Computed values

With r²SCAN, we obtain for Y4Al3 (P6/mmm, hexagonal) a 4d-projected electron count per Y site in the occupied bands of 2.1, a centre of gravity of the occupied Y 4d states with respect to the Fermi energy of -1.18 eV, a 3p-projected electron count per Al site in the occupied bands of 2.3 and a centre of gravity of the occupied Al 3p states with respect to the Fermi energy of -2.28 eV.
Calculations on ZrSnSe3S (Pmn21) with r²SCAN+rVV10 yield a compression modulus of 30 GPa.
Calculations on RbLaSe2 (R-3m) with r²SCAN+rVV10 yield a conduction-band effective mass parallel to the ab plane of 0.63 m_0 and an electron effective mass m_e* along the c direction of 0.69 m_0.
Calculations on CaYCu4 (Immm, orthorhombic) with r²SCAN yield a shortest Cu–Cu bond length of 2.41 Å, a NN Ca–Cu separation of 3.00 Å and a NN Y–Cu separation of 3.01 Å.
Calculations on dehydrated natrolite (Na2Al2Si3O10) (C2, monoclinic) with r²SCAN yield a compression modulus of 44 GPa.
With r²SCAN, we obtain for Cu4Au (C2/m) a Bader partial charge averaged over Cu sites of 0.11 e and a Bader partial charge averaged over Au sites of -0.46 e.
Calculations on Am3Si4 (Immm, orthorhombic) with r²SCAN yield an Am-projected spin moment magnitude from a calculation with spin-orbit coupling of 6.18 μB and a total spin magnetization with SOC of 7.51 μB per formula unit.
Calculations on Cu3Au-type MnPt3 with r²SCAN yield a normalized volume derivative of the magnetic moment, (V/M)(dM/dV) of 0.42 and a hydrostatic bulk modulus of 227 GPa.